tetragonal tungsten disilicide, (101) slab by r²SCAN+rVV10 -> work function 5.18 eV; vs experiment: WSi2 (I4/mmm): work function 4.7 eV (300 K)
Sn7Sb2Te2 (R-3m, rhombohedral), (01-15) slab by DFT-PBEsol -> work function 4.30 eV
NaBaAg (Cmcm), (150) surface by DFT-r2SCAN -> work function 2.57 eV
Lu5CN4 (P4/nmm), (001) surface by DFT-r2SCAN -> work function 4.48 eV
TiNiPd2 (P4/mmm), (221) surface, no spin by DFT-r2SCAN -> work function 4.40 eV
In3S4 (Fd-3m, cubic), (311) slab by r²SCAN+rVV10 -> work function 4.49 eV
Zr7N6F2 (P-3m1), (0001) surface by DFT-r2SCAN -> work function 3.44 eV
PrW2Si2C (P4/mmm, tetragonal), (113) slab by DFT-r2SCAN -> work function 4.16 eV